Computed values

According to r2SCAN, an O atom (bonded to 2 Ga and 1 Zn; to 1 In, 2 Ga and 1 Zn without the defect; 2.97 Å from the defect) at interstitial H (charge +1; as a hydroxyl; nearest metals Zn at 2.3 Å, In at 2.6 Å, Ga at 2.6 Å, Zn at 2.7 Å and In at 3.0 Å) in melt-quenched amorphous InGaZnO4 (quench rate 270 K/ps) (remark: such values missed their lab check; a learned potential made the glass) has a C_Q(¹⁷O) of 3.60 MHz and a ηQ of 0.28.